Formula & Space group & System & Theory & Remark & Work function [eV] \\
\hline
Ir3CuZn4(100) slab & I4/mmm, no. 139 & slab thickness = 8.4 Å & r²SCAN+SOC & - & 4.8 \\
Cr5NiS8(100) slab & P-1, no. 2 & slab thickness = 10.1 Å & vdW-DF-cx & not the ground state & 5.2 \\
Sc3Rh2(0001) slab & P-3m1, no. 164 & slab thickness = 5.5 Å & DFT (LDA) & - & 3.0 \\
Rh6Zn5B(001) slab & Immm, no. 71 & slab thickness = 6.1 Å & r²SCAN+SOC & - & 4.8 \\
Ta3WSe8 & - & 2D sheet & DFT-PBEsol & - & 5.3 \\
CaZn2AlSi & - & (100)-oriented film, ~12 Å slab cut parallel to {100} of the tetragonal parent structure, with Li occupying the outermost Ca sites & DFT-PBEsol & - & 4.3 \\
VMo2CrN4 & P3m1 & (11-20) surface, 6.9 Å film & DFT (LDA) & - & 4.6 \\
FeNi6 & R-3 & (10-11) surface, 8.2 Å film & hybrid DFT (HSE06) & doubtful & 3.9 \\